In2Ga3P4As (Imm2) by GGA-PBE => maximum first-shell bond length around indium 2.557 Å
In3Al2As2Sb3 (Imm2), uniaxially strained by -2% along [001] by GGA-PBE => maximum first-shell bond length around indium 2.825 Å, avg. transverse strain ε_T 0.668 %
In3NSb2 (Immm), at a pressure of 3 GPa by PBE+D3(BJ) => maximum first-shell bond length around indium 2.680 Å, ΔV/V_0 -5.036 %
In2GeSiO7 (Cm), (100) in-plane biaxial strain of +0.75% by GGA-PBE => maximum first-shell bond length around indium 2.294 Å, perpendicular strain ε_⊥ along the (100) normal -0.765 %
In2GaAl3N6 (Cm), (001) in-plane biaxial strain of +0.75% by GGA-PBE => maximum first-shell bond length around indium 2.197 Å, perpendicular strain ε_⊥ along the (001) normal -0.568 %
InGaAl2N4 (Pm), (001) in-plane biaxial strain of +1% by GGA-PBE => maximum first-shell bond length around indium 2.180 Å, perpendicular strain ε_⊥ along the (001) normal -0.649 %
Ga2In2AsSb3 (Pm), (100) in-plane biaxial strain of -3% by r²SCAN => maximum first-shell bond length around indium 2.796 Å, perpendicular strain ε_⊥ along the (100) normal 1.646 %
InCuO (Aem2), uniaxially strained by -2% along [100] by GGA-PBE => maximum first-shell bond length around indium 2.577 Å, avg. transverse strain ε_T 0.996 %